DFT results

1T-platinum diselenide (P-3m1), at 3 GPa
functional: PBE+D3(BJ)
change in volume: -4.014 %

trigonal InGa2B3N6 (P3m1), at 1.5 GPa
functional: GGA-PBE
change in volume: -0.734 %

tetragonal AgLiCuS2 (I-4m2), at 8 GPa
functional: GGA-PBEsol
change in volume: -9.142 %

tetragonal LiFeF4 (I4_1/amd), at 5 GPa
functional: GGA-PBE
remark: not the ground state
change in volume: -7.714 %

L10 CoNi, at 5 GPa
functional: GGA-PBEsol
change in volume: -2.021 %

InGa3TeSe3 (P3m1), at 3 GPa
functional: PBE+D3(BJ)
change in volume: -8.085 %

D022 VNi3, at 1.5 GPa
functional: GGA-PBEsol
change in volume: -0.612 %

hexagonal AlBN2 (P-6m2), at 1 GPa
functional: PBE+D3(BJ)
change in volume: -3.617 %

tetragonal ordered In0.5Al0.5Sb (P-4m2), at 8 GPa
functional: r²SCAN
change in volume: -11.51 %

VWN2 (R-3m), at 10 GPa
functional: GGA-PBE
remark: doubtful
change in volume: -2.784 %

rhombohedral ZrNb5N6 (R32), at 1.5 GPa
functional: GGA-PBEsol
change in volume: -0.454 %

tetragonal PbTiO2Te (I4mm), at 10 GPa
functional: GGA-PBEsol
change in volume: -9.214 %

rutile germanium dioxide, at 4 GPa
functional: LDA
change in volume: -1.546 %

rhombohedral ordered Hf0.4Zr0.6O2 (R-3m), at 5 GPa
functional: GGA-PBE
change in volume: -1.960 %

rutile ruthenium dioxide, at 4.5 GPa
functional: GGA-PBE
change in volume: -1.706 %

hexagonal niobium diselenide (NbSe2) (P6_3/mmc), at 3 GPa
functional: PBE+D3(BJ)
change in volume: -4.894 %

trigonal YLuAl2O6 (P-3m1), at 5 GPa
functional: GGA-PBEsol
change in volume: -2.452 %

LaScO3 (P3m1), at 16 GPa
functional: r²SCAN
change in volume: -9.620 %

Pb3GeSn2 (P3m1), at 2 GPa
functional: r²SCAN
change in volume: -4.679 %

tetragonal ordered Ba0.5Ca0.5TiO3 (P4/mmm), at 4 GPa
functional: r²SCAN
change in volume: -2.037 %

tetragonal Pb2ZrNbO6 (P4/mmm), at 20 GPa
functional: GGA-PBEsol
change in volume: -8.679 %

tetragonal ordered CsPbCl1.5I1.5 (P-4m2), at 6 GPa
functional: GGA-PBE
change in volume: -19.44 %

tetragonal NbZr3O8 (I4/mmm), at 6 GPa
functional: r²SCAN
change in volume: -2.157 %

tetragonal Mn6IrNiN2 (P4/mmm), at 2.5 GPa
functional: LDA
change in volume: -0.732 %